Calculated properties

When Ga$_4$AlSb$_5$ (Imm2, orthorhombic) (+6.75% shear deformation between [001] and [010]) is calculated with WC, the energy relative to the unstrained cell is 15.66 meV/atom and the shear stress is 2.558 GPa.